First-principles data

* LaRuGe [#139]: DFT-r2SCAN bulk modulus 68 GPa
* PdPtS2 [Pmmm]: DFT-r2SCAN bulk modulus 125 GPa
* MgNiGa6 [#166]: DFT-r2SCAN bulk modulus 68 GPa
* C18H20MnN4O8 [P-1]: r2SCAN+rVV10 bulk modulus 22 GPa
* NiCu [#187]: DFT-r2SCAN bulk modulus 192 GPa
* lithium hexatitanate [#12]: DFT-r2SCAN bulk modulus 141 GPa
* Y2CoRhAl4 [#38]: DFT-r2SCAN bulk modulus 95 GPa
* Ca2RhIr3Sn4 [#115]: DFT-r2SCAN bulk modulus 118 GPa
* NiPtO2 [#166]: r2SCAN+U bulk modulus 201 GPa
* CuHg2BS4 [I-4]: DFT-r2SCAN bulk modulus 81 GPa
* Y4Ni2AlGe4 [#12]: DFT-r2SCAN bulk modulus 98 GPa
* Cr2Rh3 [#139]: DFT-r2SCAN bulk modulus 201 GPa
* PdAuGa [P-62m]: DFT-r2SCAN bulk modulus 148 GPa
* HgP2 [#160]: r2SCAN+rVV10 bulk modulus 34 GPa
* Sr2ZnAl2 [#12]: DFT-r2SCAN bulk modulus 36 GPa
* Ta2Pt [#69]: DFT-r2SCAN bulk modulus 240 GPa
* La4Rh2Pd [#122]: DFT-r2SCAN bulk modulus 59 GPa
* SrFe2O4 [P21/c]: r2SCAN+U bulk modulus 82 GPa
* Hf6Ru7Ga16 [#225]: DFT-r2SCAN bulk modulus 155 GPa
* Sc4Bi2PSe [P2/m]: DFT-r2SCAN bulk modulus 77 GPa
* Ba6Sr2Ca [#11]: DFT-r2SCAN bulk modulus 10 GPa
* Mg3Hf2 [#166]: DFT-r2SCAN bulk modulus 61 GPa
* SrLaRh5As2 [#123]: DFT-r2SCAN bulk modulus 96 GPa
* ScTiCoRu [#216]: DFT-r2SCAN bulk modulus 158 GPa
* Gd3Y13O24 [#1]: DFT-r2SCAN bulk modulus 147 GPa
* La4Al3Sn [#25]: DFT-r2SCAN bulk modulus 50 GPa
* Ag2HgSnTe2Se2 [#5]: r2SCAN+rVV10 bulk modulus 36 GPa
* Sc5Sb3N [#193]: DFT-r2SCAN bulk modulus 87 GPa
* rubidium tetrafluoroferrate(III) [#123]: r2SCAN+U bulk modulus 55 GPa
* CaHf2N3 [#71]: DFT-r2SCAN bulk modulus 161 GPa
* BaRuInGa2 [#123]: DFT-r2SCAN bulk modulus 76 GPa
* YPdAgSi2 [#119]: DFT-r2SCAN bulk modulus 126 GPa